Formula; System; Functional; Remark; Result
amorphous In-Ga oxide (In:Ga = 3:1); "O atom (bonded to 3 In and 1 Ga; 3.98 Å from the defect) at interstitial H (charge -1; as H on metal; nearest metals In at 1.9 Å, In at 2.0 Å, Ga at 3.0 Å, In at 3.1 Å and In at 3.4 Å)"; DFT-r2SCAN; "not checked against measurements; a learned potential made the glass; usually not the lowest form at this charge; includes a lasting rearrangement of the glass; without the cell's charged background, about 0.2 eV higher per unit of positive charge; with the core hole its sign may differ"; "initial-state O 1s core-level binding energy shift relative to the O average in the defect-free film 0.21 eV; initial-state O 1s core-level binding energy shift relative to the same atom in the defect-free structure 0.01 eV"
reaction TaCp(CO)4* → Ta(CO)4* + (Cp)* on Si-terminated TaSi2(10-12); -; rev-vdW-DF2; "the surface itself rearranges; DFT didn't follow the whole path"; "Ta-C bond length in the transition state (breaking bond) 2.46 angstrom; absolute value of the transition-state imaginary frequency, frozen slab 45 1/cm; net Bader charge on the adsorbate in the activated complex -1.53 e; zero-point energy contribution to the forward activation barrier -0.08 eV"